According to HSE, barium substituting for zirconium in m-ZrO2 (charge -1, spin 1/2, about C1 symmetry, nucleus: O with 3 Zr at 2.06 to 2.14 Å, 2.7 Å from the atom with the most spin) (remark: this charge is never the stable one) has an isotropic ¹⁷O hyperfine constant A_iso of -4.95 MHz, an axial component of the ¹⁷O hyperfine tensor, (A∥ − A_iso)/2 of -3.61 MHz, a CQ(¹⁷O) of -0.62 MHz, an EFG asymmetry parameter η of 0.47, a ∫(ρ↑ − ρ↓) dV over the atom's Voronoi cell of 0.020 electrons and a s-orbital spin population in the atom's PAW sphere of 0.001 electrons.
According to DD-PBE0 on HSE06 geometries, the hydrogen–calcium complex (H_{i}–Ca_{Hf}) in baddeleyite-type HfO2 (charge 0, spin 1/2, about C1 symmetry, nucleus: O with 2 Hf at 2.07 to 2.12 Å, 1 O at 2.31 Å and 1 Ca at 2.48 Å, with the most spin) (remark: this charge is never the stable one) has an isotropic ¹⁷O hyperfine constant A_iso of -51.8 MHz, an axial component of the ¹⁷O hyperfine tensor, (A∥ − A_iso)/2 of -96.5 MHz, a CQ(¹⁷O) of -10.9 MHz and a ∫(ρ↑ − ρ↓) dV over the atom's Voronoi cell of 0.624 electrons.
At the HSE level, gold substituting for aluminum in alpha-Al2O3 [R-3c] (charge +1, spin 1/2, about C1 symmetry, nucleus: O with 3 Al at 1.90 to 2.08 Å and 1 Au at 2.01 Å, 2.01 Å from the atom with the most spin) shows an isotropic ¹⁷O hyperfine constant A_iso of -13.5 MHz, an axial component of the ¹⁷O hyperfine tensor, (A∥ − A_iso)/2 of -6.18 MHz, a CQ(¹⁷O) of -6.81 MHz, an EFG asymmetry parameter η of 0.48, a ∫(ρ↑ − ρ↓) dV over the atom's Voronoi cell of 0.030 electrons and a s-orbital spin population in the atom's PAW sphere of 0.002 electrons.
At the PBEsol on HSE06 geometries level, manganese substituting for titanium in rutile TiO2 (charge 0, spin 3/2, about D2h symmetry, nucleus: O with 1 Mn at 1.93 Å and 2 Ti at 1.94 to 1.99 Å, 1.93 Å from the atom with the most spin, mean of 2 alike) shows an isotropic ¹⁷O hyperfine constant A_iso of 1.86 MHz, an axial component of the ¹⁷O hyperfine tensor, (A∥ − A_iso)/2 of 1.87 MHz, a CQ(¹⁷O) of -3.70 MHz and a ∫(ρ↑ − ρ↓) dV over the atom's Voronoi cell of 0.016 electrons.
At the HSE level, Co on La's site in hexagonal La2O3 [P-3m1] (charge +3, spin 5/2, about Cs symmetry, nucleus: O with 1 Co at 1.79 Å and 3 La at 2.65 to 3.21 Å, 1.79 Å from the atom with the most spin) (remark: a lower, rearranged state exists) shows an isotropic ¹⁷O hyperfine constant A_iso of -14.0 MHz, an axial component of the ¹⁷O hyperfine tensor, (A∥ − A_iso)/2 of 2.30 MHz, a CQ(¹⁷O) of 1.89 MHz, an EFG asymmetry parameter η of 0.26, a ∫(ρ↑ − ρ↓) dV over the atom's Voronoi cell of 0.464 electrons and a s-orbital spin population in the atom's PAW sphere of 0.011 electrons.
According to DD-PBE0 on HSE06 geometries, ruthenium substituting for germanium in rutile GeO2 (charge +1, spin 3/2, about D2h symmetry, nucleus: O with 3 Ge at 1.88 to 1.91 Å, 3.45 Å from the atom with the most spin, mean of 4 alike) has an isotropic ¹⁷O hyperfine constant A_iso of -2.49 MHz, an axial component of the ¹⁷O hyperfine tensor, (A∥ − A_iso)/2 of -0.62 MHz, a CQ(¹⁷O) of 8.15 MHz and a ∫(ρ↑ − ρ↓) dV over the atom's Voronoi cell of 0.012 electrons.
At the r2SCAN on HSE06 geometries level, gold substituting for hafnium in hafnium zirconium oxide (HfZrO4) [Pc] (polar orthorhombic phase, Hf and Zr in alternate (001) planes, charge 0, spin 1/2, about C1 symmetry, nucleus: O with 1 Au at 2.05 Å, 1 Hf at 2.19 Å and 2 Zr at 2.20 to 2.32 Å, 2.56 Å from the atom with the most spin) (remark: in a test radical the isotropic part was over 25% off the all-electron value) shows an isotropic ¹⁷O hyperfine constant A_iso of -12.7 MHz and an axial component of the ¹⁷O hyperfine tensor, (A∥ − A_iso)/2 of -5.75 MHz.
At the PBEsol on HSE06 geometries level, silver substituting for titanium in tetragonal SrTiO3 (charge -1, spin 1, about C1 symmetry, nucleus: O with 2 Ti at 1.93 to 1.98 Å and 2 Sr at 2.61 to 2.67 Å, 5.85 Å from the atom with the most spin, mean of 2 alike) (remark: some of the distortion may be the host's own) shows an isotropic ¹⁷O hyperfine constant A_iso of -3.14 MHz, an axial component of the ¹⁷O hyperfine tensor, (A∥ − A_iso)/2 of -1.27 MHz, a CQ(¹⁷O) of -0.64 MHz and a ∫(ρ↑ − ρ↓) dV over the atom's Voronoi cell of 0.016 electrons.
According to HSE, carbon substituting for oxygen in β-Ga2O3 (charge -1, spin 1/2, on the O site with 3 Ga at a mean 1.87 Å, about Cs symmetry, nucleus: O with 3 Ga at 1.87 to 1.94 Å, 3.06 Å from the atom with the most spin, mean of 2 alike) has an isotropic ¹⁷O hyperfine constant A_iso of -7.18 MHz, an axial component of the ¹⁷O hyperfine tensor, (A∥ − A_iso)/2 of -2.25 MHz, a CQ(¹⁷O) of 4.97 MHz, an EFG asymmetry parameter η of 0.19, a ∫(ρ↑ − ρ↓) dV over the atom's Voronoi cell of 0.012 electrons and a s-orbital spin population in the atom's PAW sphere of 0.001 electrons.
According to PBEsol on HSE06 geometries, the titanium–phosphorus complex (Ti_{Hf}–P_{Si}) in hafnon (HfSiO4) (charge -2, spin 1/2, about C1 symmetry, nucleus: O with 1 P at 1.57 Å, 1 Hf at 2.10 Å and 1 Ti at 2.55 Å, 2.55 Å from the atom with the most spin) has an isotropic ¹⁷O hyperfine constant A_iso of -7.14 MHz, an axial component of the ¹⁷O hyperfine tensor, (A∥ − A_iso)/2 of -0.56 MHz, a CQ(¹⁷O) of -4.99 MHz and a ∫(ρ↑ − ρ↓) dV over the atom's Voronoi cell of 0.005 electrons.
At the HSE level, the germanium–gallium complex (Ge_{Si}–Ga_{Si}) in alpha-quartz SiO2 (charge 0, spin 1/2, about C1 symmetry, nucleus: O with 1 Si at 1.62 Å and 1 Ge at 1.71 Å, 2.8 Å from the atom with the most spin) (remark: HSE06, which gave the structure, may spread the hole too far) shows an isotropic ¹⁷O hyperfine constant A_iso of 0.78 MHz, an axial component of the ¹⁷O hyperfine tensor, (A∥ − A_iso)/2 of -6.52 MHz, a CQ(¹⁷O) of -7.05 MHz, an EFG asymmetry parameter η of 0.41, a ∫(ρ↑ − ρ↓) dV over the atom's Voronoi cell of 0.033 electrons and a p-projected spin magnetization within the atom's PAW sphere of 0.031 electrons.
At the DD-PBE0 on HSE06 geometries level, the vacancy–scandium complex (Va_{Mg}–Sc_{Mg}) in magnesium oxide (MgO) (charge +1, spin 1, about C2v symmetry, nucleus: O with 6 Mg at 2.07 to 2.13 Å, 2.95 Å from the atom with the most spin, mean of 2 alike) (remark: HSE06, which gave the structure, may spread the hole too far) shows an isotropic ¹⁷O hyperfine constant A_iso of -1.11 MHz, an axial component of the ¹⁷O hyperfine tensor, (A∥ − A_iso)/2 of -2.07 MHz, a CQ(¹⁷O) of -0.65 MHz and a ∫(ρ↑ − ρ↓) dV over the atom's Voronoi cell of 0.021 electrons.
According to PBEsol on HSE06 geometries, the zirconium–calcium complex (Zr_{Y}–Ca_{Y}) in cubic Y2O3 [Ia-3] (charge +1, spin 1/2, on the Y site with 6 O at a mean 2.28 Å and the Y site with 6 O at a mean 2.28 Å, about C1 symmetry, nucleus: O with 4 Y at 2.26 to 2.35 Å, 2.83 Å from the atom with the most spin) has an isotropic ¹⁷O hyperfine constant A_iso of -4.98 MHz, an axial component of the ¹⁷O hyperfine tensor, (A∥ − A_iso)/2 of -15.0 MHz, a CQ(¹⁷O) of -1.78 MHz and a ∫(ρ↑ − ρ↓) dV over the atom's Voronoi cell of 0.100 electrons.
According to PBEsol on HSE06 geometries, the aluminum–aluminum complex (Al_{In}–Al_{In}) in bixbyite In2O3 (charge +1, spin 1/2, on the In site with 6 O at a mean 2.18 Å and the In site with 6 O at a mean 2.19 Å, about C1 symmetry, nucleus: O with 1 Al at 2.13 Å, 3 In at 2.17 to 2.22 Å and 1 O at 2.34 Å, 2.34 Å from the atom with the most spin) has an isotropic ¹⁷O hyperfine constant A_iso of -27.2 MHz, an axial component of the ¹⁷O hyperfine tensor, (A∥ − A_iso)/2 of -37.8 MHz, a CQ(¹⁷O) of -3.85 MHz and a ∫(ρ↑ − ρ↓) dV over the atom's Voronoi cell of 0.243 electrons.
At the r2SCAN on HSE06 geometries level, vanadium substituting for silicon in sinoite (Si2N2O) (charge 0, spin 1/2, about C1 symmetry, nucleus: O with 1 Si at 1.62 Å and 1 V at 1.75 Å, 1.75 Å from the atom with the most spin) (remark: in a test radical the isotropic part was over 25% off the all-electron value) shows an isotropic ¹⁷O hyperfine constant A_iso of 4.78 MHz and an axial component of the ¹⁷O hyperfine tensor, (A∥ − A_iso)/2 of -3.40 MHz.